First-principles data

Calculations on Ru incorporated on the In sublattice in c-indium(III) oxide (charge +1, spin 1, on the In site with 6 O at a mean 2.18 Å, about Ci symmetry, nucleus: In with 6 O at 2.13 to 2.25 Å, 3.35 Å from the atom with the most spin, mean of 2 alike) with DD-PBE0 on HSE06 geometries yield an e²Qq/h of ¹¹⁵In of 139 MHz and a Voronoi atomic spin population ρ of 0.000 electrons.